Simulation summary

shorted FeCAP made of (001)-oriented Pca21 Hf0.5Zr0.5O2 and (111)-oriented, nitrogen-terminated TiN electrodes, 8 cation planes thick, ordered alloy, rock-salt TiN strained to fit the film, abrupt single-domain model, polarization counted from cubic fluorite, with 1 O removed for each outermost cation at its top interface, polarized toward the top interface | r2SCAN+rVV10 (remark: not checked against measurements; an electrode reconstructed) | normalized out-of-plane polarization P/P_bulk in the middle of the film 82 %